compound	symmetry	system	experiment	method	remark	result
ordered Cd₀.₇₅Hg₀.₂₅SbAs	R3m	-	-	r2SCAN	-	cell volume per atom 26 Å³ per atom
MgSe	P4₂/mnm	-	MgSe (halite type, Fm-3m): refractive index = 2.48 (at 589 nm)	HSE06+BSE	-	refractive index at 589 nm including excitonic effects 2.340
YPSe₄	P-1	under an applied pressure of 0.5 GPa	-	HSE06+D3	-	maximum distance from P to its first-shell neighbors 2.217 angstrom; ΔV/V -3.248 %
MnAl	Pm-3m	+1.6% biaxial strain in the (110) plane, other dimensions held	-	r2SCAN	without LO-TO splitting	maximum zone-center phonon frequency (no LO-TO splitting) 303 cm-1
SnReS₄	Cm	-	-	HSE06	-	calculated band gap 0.0 eV
ZnSiN₂	R-3m	-	-	r2SCAN	-	cell volume per atom 9 Å³ per atom
γ′-Pt₃Al	-	under uniaxial strain of -2.25% in the [111] direction	-	PBEsol	-	cell volume per atom 14 Å³ per atom
Rb₅KO₂Te	P4/mmm	-	-	HISS	-	calculated band gap 1.7 eV
ordered ZnSn₀.₅Si₀.₅O₃	R3	(11-20) plane strained biaxially by +3.6%	-	r2SCAN	-	c-axis length 13.73 angstrom; density 6.066 g/cm3; mean NN distance 1.874 angstrom; minimum first-shell coordination distance d_min of O 1.771 angstrom; maximum distance from O to its first-shell neighbors 2.071 angstrom; relative change in the (11-20) interplanar spacing -2.710 %
BaGe₂	P-3m1	-	-	HSE06	-	softest optical mode frequency at q = 0 (negative if unstable) 101.1 cm-1
Ga₂AlPSb₂	P3m1	-	-	HSE06	doubtful: it includes the strain energy of another functional's geometry	formation energy per atom -0.3 eV per atom
Li2CdI4	Cmmm	-	-	HSE06	-	calculated band gap 3.2 eV